Calculations on the Si–O bond-breaking reaction between the F⁻ ion and Si(OH)F2-OH under aqueous conditions (3 further explicit waters, etchant at 1 mol/L, associative path) with ωB97M-V/SMD//B3LYP-D4 (remark: this method missed its lab check) yield a Gibbs energy ΔG of the 2nd intermediate (addition complex) relative to the infinitely separated reactants at 25 °C of 67.7 kJ mol⁻¹ and a free energy of the product complex with respect to the isolated reactants at 25 °C of 15.9 kJ mol⁻¹.